DFT results

Compound & Symmetry & Case & Method & Remark & Result \\
\hline
CoPdNi10 & Imm2, No. 44 & neutral palladium antisite on the nickel site (site 2 of 7), 36 atoms/cell & r2SCAN & - & DOS near EF (about ±0.4 eV) 1.268 states/eV per atom; degree of spin polarisation around EF -76.62 %; net spin magnetic moment per cell 28.17 Bohr magnetons; maximum site-projected spin moment 2.056 Bohr magnetons \\
AgGaTe2 (silver gallium ditelluride) & P21/c, No. 14 & - & HSE06 & - & mean Ga–neighbor distance (4 nearest neighbors) 2.645 Å \\
Cr2Se2ClI & Pmm2, No. 25 & - & HSE06 & - & hole effective mass (harmonic mean over directions) 0.465 m0; maximum site-projected spin moment 3.144 Bohr magnetons \\
LaScNiS3 & P21/m, No. 11 & - & PBEsol+DMFT & - & largest long-lived d-shell local moment in the paramagnetic state 0.141 Bohr magnetons; instantaneous d-shell moment (maximum over sites) 0.984 Bohr magnetons \\
omega-tungsten diboride & - & selenium incorporated on the boron sublattice (site 3 of 3), 1/32 substitution & LDA & doubtful: it includes the strain energy of another functional's geometry & ΔE_sub 4.52 eV \\
(110)-oriented RuPtNi2Al2 surface & P4mm, No. 99 & film thickness 3.9 Å & HSE06 & doubtful: it includes the strain energy of another functional's geometry & surface energy σ 1.88 J/m^2 \\
Ti4In & - & (010) slab, film thickness ca. 8 Å, Miller indices {001} in the underlying tetragonal lattice, Sn substitution at the outermost In positions & PBEsol & - & total magnetic moment per atom 0.19 μB per atom \\
Ru2Co2NiSi10 & - & (110) film, about 9 Å thick (on the ordered crystal's own axes), with Ir for the outermost Co & PBEsol & - & average nearest-neighbor distance 2.318 Å; separation of the outermost nuclei along the surface normal 8.691 Å; distance from a substituted site to the nearest host atom in the film 2.303 Å \\
Hf2ZnN & - & (11-20) slab, approximately 10 Å thick, indexed in the ordered unit cell, with Cd on the outermost Zn sites & HSE03 & - & calculated band gap 0.00 eV \\
(110)-oriented TaNi2Al surface & Fm-3m, No. 225 & film thickness 10.5 Å & SevenNet-l3i5 (machine-learned potential) & - & surface energy σ 1.74 J/m^2 \\
Ag5Sn & Cmmm & (010) surface, 12.1 Å film & r2SCAN & - & surface energy σ 1.12 J/m^2 \\
Y6SbP2Se3 & P-1, No. 2 & sulfur incorporated on the phosphorus sublattice, 1/6 substitution & optB88-vdW & - & DOS near EF (about ±0.4 eV) 0.350 states/eV per atom \\
SrH2S2 & P-3m1, No. 164 & - & r2SCANh & - & calculated largest energy gap near the Fermi level 4.455 eV; calculated energy gap between occupied and unoccupied states 4.455 eV \\
NiAgCu2 & R3m, No. 160 & - & HSE06 & - & DOS near EF (about ±0.2 eV) 0.228 states/eV per atom; degree of spin polarisation around EF -2.38 % \\
Zr2N & P-3m1 & (10-10) surface, 5.6 Å film & WC & doubtful: it includes the strain energy of another functional's geometry & surface energy σ 2.38 J/m^2 \\
(110)-oriented Nb2VMo surface & Fm-3m, No. 225 & film thickness 8.9 Å & PBEsol & - & work function Φ 4.59 eV \\
Y2RuAgC & P4/mmm & S substituting for C, 1 in 6 & r2SCAN & - & DOS near EF (about ±0.4 eV) 0.407 states/eV per atom \\
(110)-oriented YZrZn2 surface & P4/mmm, No. 123 & film thickness 7.2 Å & r2SCAN+SOC & - & work function Φ 3.65 eV \\
SrAl4Ga2 & Pmm2, No. 25 & - & rSCAN & doubtful: it includes the strain energy of another functional's geometry & enthalpy of formation -0.19 eV/atom \\
NaLa2C3O9F & P-6m2, No. 187 & sulfur incorporated on the oxygen sublattice (3-fold site), 1/27 substitution & LDA & - & calculated largest energy gap near the Fermi level 3.511 eV; calculated energy gap between occupied and unoccupied states 3.511 eV \\
(0001)-oriented Cu3In surface & P63/mmc, No. 194 & film thickness 4.3 Å & PBEsol & - & surface energy σ 1.17 J/m^2 \\
BiGaSnTe & R3m, No. 160 & silicon incorporated on the tin sublattice, 1/7 substitution & rVV10 & - & DOS near EF (about ±0.4 eV) 0.160 states/eV per atom \\
Ta3MnRu2 & P4/mmm, No. 123 & - & HSE06 & - & DOS near EF (about ±0.4 eV) 0.566 states/eV per atom \\
CaF2-type uranium dinitride & - & oxygen incorporated on the nitrogen sublattice, 1/32 substitution & BEEF-vdW & doubtful: the moment doesn't fit the electron count, so bands are partly filled on this k-mesh & net spin magnetic moment per cell 0.810 Bohr magnetons; maximum site-projected spin moment 0.071 Bohr magnetons \\
Ba2PbF6 & Immm & (100) surface, 8.6 Å film & LDA & - & electron affinity χ 0.73 eV \\
Zr5NO2 & - & (110) slab, approximately 10 Å thick, indexed in the ordered unit cell, with S on the outermost O sites & HSE06 & - & work function Φ 3.26 eV \\
(110)-oriented ordered InTe0.5S0.5 surface & Pmn21, No. 31 & film thickness 15.6 Å & rMS-RPBEl & - & electron affinity χ 4.00 eV \\
Ag3Al5 & P2/m & neutral Ag vacancy (next to 6 Ag and 6 Al), 32-atom cell, Ag-rich & PBEsol & - & formation energy E_f 0.80 eV \\
(100)-oriented SrRuNiSi2 surface & I-4m2, No. 119 & film thickness 4.0 Å & PBEsol & - & work function Φ 3.84 eV \\
(10-10)-oriented Sc3FeGa3Sn2 surface & P-62m, No. 189 & film thickness 12.0 Å & r2SCAN+rVV10 & - & DOS near EF (about ±0.2 eV) 0.489 states/eV per atom \\
CaMg2Cu4 & I4/mmm & - & SG4 & - & DOS near EF (about ±0.2 eV) 0.347 states/eV per atom \\
Sb2STe2 & Pm & sheet, 2 layers & HSE06+D3 & - & cleavage energy 0.25 J/m^2 \\